First-principles data

Compound  Space group  Case  Method  Result
Zr2MoB6  P6/mmm  neutral B vacancy, 27-atom cell  r2SCAN meta-GGA  mean density of states in a window of roughly ±0.4 eV centred on E$_F$ 0.278 states/eV per atom
TiTaCu2Ge4  P4mm  -  DFT (PBEsol)  mean density of states in a window of roughly ±0.4 eV centred on E$_F$ 0.253 states/eV per atom
HfTaB$_4$  P6/mmm, no. 191  -  DFT (PBEsol)  mean density of states in a window of roughly ±0.4 eV centred on E$_F$ 0.223 states/eV per atom
Nb$_4$InGaB$_2$  P-6m2, no. 187  cadmium replacing indium (Cd$_{In}$), 1 in 4  DFT (PBEsol)  mean density of states in a window of roughly ±0.4 eV centred on E$_F$ 0.358 states/eV per atom
Ni$_7$GaP$_2$  I4/mmm, no. 139  neutral vacant phosphorus site (Va$_{P}$), 50-atom cell  DFT (PBEsol)  mean density of states in a window of roughly ±0.4 eV centred on E$_F$ 0.576 states/eV per atom
CuNiP  F-43m, no. 216  cobalt replacing nickel (Co$_{Ni}$), 1 in 8  mBEEF  mean density of states in a window of roughly ±0.4 eV centred on E$_F$ 0.587 states/eV per atom
La3P2  R-3m  -  vdW-DF2  mean density of states in a window of roughly ±0.4 eV centred on E$_F$ 1.029 states/eV per atom
Zn$_{15}$In  P-6m2, no. 187  tin replacing zinc (Sn$_{Zn}$) (site 3 of 5), 1 in 45  HSE06 hybrid DFT  mean density of states in a window of roughly ±0.4 eV centred on E$_F$ 0.202 states/eV per atom
Ru2Al3  I4/mmm  Co substituting for Ru, 1 in 10  DFT (PBEsol)  mean density of states in a window of roughly ±0.4 eV centred on E$_F$ 0.301 states/eV per atom
In$_2$GaSb$_3$  C2/m, no. 12  -  r2SCAN meta-GGA  mean density of states in a window of roughly ±0.4 eV centred on E$_F$ 0.339 states/eV per atom
NbW3S7Se  P3m1  -  GFN1-xTB (tight binding)  mean density of states in a window of roughly ±0.4 eV centred on E$_F$ 0.320 states/eV per atom
Ca$_2$Pt$_4$AgGa$_3$  P-4m2, no. 115  neutral vacant platinum site (Va$_{Pt}$) (site 1 of 3), 30-atom cell  r2SCAN+SOC  mean density of states in a window of roughly ±0.4 eV centred on E$_F$ 0.379 states/eV per atom
NaTi$_7$Al$_4$N$_4$  P-3m1, no. 164  middle pair  DFT (PBEsol)  mean density of states in a window of roughly ±0.4 eV centred on E$_F$ 0.448 states/eV per atom; binding energy E$_b$ of the defect pair (negative for attraction) 0.329 eV
YIrSi  Pnma, no. 62  neutral antisite iridium on the yttrium sublattice (Ir$_{Y}$), 24-atom cell  r2SCAN meta-GGA  mean density of states in a window of roughly ±0.4 eV centred on E$_F$ 0.327 states/eV per atom
Y2Ir2O7  Fd-3m  In substituting for Ir, 1 in 8  DFT (PBEsol)  mean density of states in a window of roughly ±0.4 eV centred on E$_F$ 0.427 states/eV per atom
Mn$_2$Al$_3$Si$_2$  Cm, no. 8  neutral aluminum self-interstitial (Al$_{i}$), 35-atom cell  DFT (PBEsol)  mean density of states in a window of roughly ±0.4 eV centred on E$_F$ 0.444 states/eV per atom; net μ$_{spin}$ per cell 0.000 μ_B; largest local spin magnetic moment μ$_{spin}$ 0.000 μ_B
La$_2$Pt$_4$AlGe$_3$  P-4m2, no. 115  neutral vacant lanthanum site (Va$_{La}$), 30-atom cell  r2SCAN meta-GGA  mean density of states in a window of roughly ±0.4 eV centred on E$_F$ 0.502 states/eV per atom
Co$_2$PdAu$_6$  C2/m, no. 12  -  r2SCAN meta-GGA  mean density of states in a window of roughly ±0.4 eV centred on E$_F$ 0.411 states/eV per atom; spin polarization P close to the Fermi level -30.99 %; G$_H$ 32.29 GPa; Young's modulus (Voigt–Reuss–Hill average) 90.55 GPa; largest local spin magnetic moment μ$_{spin}$ 2.079 μ_B; ν (Hill average) 0.402
Ir$_6$Zn$_3$AlGa$_2$  Cmmm, no. 65  -  DFT (PBEsol)  mean density of states in a window of roughly ±0.4 eV centred on E$_F$ 0.288 states/eV per atom; G$_H$ 110.5 GPa; Young's modulus (Voigt–Reuss–Hill average) 288.0 GPa; maximum phonon frequency at Γ (simulation cell) 331.9 cm^-1; mixing enthalpy with respect to P4/mmm Ir$_2$ZnAl and P4/mmm Ir$_2$ZnGa 0.031 meV/atom; ν (Hill average) 0.303
Pt$_3$AuZn$_4$  P4/mmm, no. 123  -  r2SCAN meta-GGA  mean density of states in a window of roughly ±0.4 eV centred on E$_F$ 0.232 states/eV per atom
CaZnIn  P31m, no. 157  silver replacing zinc (Ag$_{Zn}$), 1 in 9  DFT-LDA  mean density of states in a window of roughly ±0.4 eV centred on E$_F$ 0.607 states/eV per atom
Y$_8$IrZn$_2$  C2/m, no. 12  -  r2SCAN meta-GGA  mean density of states in a window of roughly ±0.4 eV centred on E$_F$ 0.773 states/eV per atom
CaPt3B  P-6m2  neutral Pt-on-B antisite, 30-atom cell  r2SCAN meta-GGA  mean density of states in a window of roughly ±0.4 eV centred on E$_F$ 0.302 states/eV per atom
1T-titanium diselenide  -  germanium replacing selenium (Ge$_{Se}$), 1 in 18  rev-vdW-DF2  mean density of states in a window of roughly ±0.4 eV centred on E$_F$ 0.466 states/eV per atom